formula  system  functional  remark  300 K thermal resistivity rise due to defects [m K/kW]
β-silicon nitride  P$_{N}$ defect, P_N at Wyckoff position 6h, q = 0, relaxed off-center, defect concentration 1 × 10²⁰ cm⁻³, orientational average  HSE06 (partly with r²SCAN force constants) + T-matrix and Boltzmann transport  the same calculation in r2SCAN missed its lab check; may not be converged in the phonon mesh; this method makes the pure crystal's conductivity far too high  4.8